Simulation summary

Calculations on GeCSi10 [Cm] with LDA yield an average distance d_avg from Ge to the 4 nearest atoms of 2.378 Å and an average distance d_avg from C to the 4 nearest atoms of 2.023 Å.